First-principles data

1. Y3C(11-20) (R-3m, no. 166), 8.9-Å-thick slab: PBEsol surface energy 1.3 J/m2
2. RuPtZnAl(110) (F-43m, no. 216), 4.2-Å-thick slab: r²SCAN surface energy 2.1 J/m2
3. Hf3Nb2C3N2(110) (I4/mmm, no. 139), 9.0-Å-thick slab: r²SCAN surface energy 1.6 J/m2
4. TaPd3(100) (Pmmn, no. 59), 9.1-Å-thick slab: HSE06 (remark: doubtful: it includes the strain energy of another functional's geometry) surface energy 1.9 J/m2
5. Y2ZnAl(110) (P4/mmm, no. 123), 10.0-Å-thick slab: r²SCAN surface energy 1.2 J/m2
6. Ni8N(111) (Fm-3m, no. 225), 4.1-Å-thick slab: optPBE-vdW (remark: doubtful: it includes the strain energy of another functional's geometry) surface energy 2.0 J/m2
7. Mg3Ga(11-20) (P-6m2, no. 187), 4.8-Å-thick slab: HISS (remark: doubtful: it includes the strain energy of another functional's geometry) surface energy 0.7 J/m2
8. Fe5Co6Si (Immm), (001) surface, 11.8 Å film: HSE06 (remark: doubtful: it includes the strain energy of another functional's geometry) surface energy 2.8 J/m2
9. Pd8Al2Sb(100) (C2/m, no. 12), 19.8-Å-thick slab: HSE06 (remark: doubtful: it includes the strain energy of another functional's geometry) surface energy 1.6 J/m2
10. PbSe2 (I4/mcm), (100) surface, 12.8 Å film: WC (remark: doubtful: it includes the strain energy of another functional's geometry) surface energy 0.4 J/m2
11. SrScPd2Al(100) (I-4m2, no. 119), 6.4-Å-thick slab: r²SCAN+D3(BJ)-ATM surface energy 1.2 J/m2
12. Nb2MoNi(110) (P4/mmm, no. 123), 6.8-Å-thick slab: HISS (remark: doubtful: it includes the strain energy of another functional's geometry) surface energy 2.6 J/m2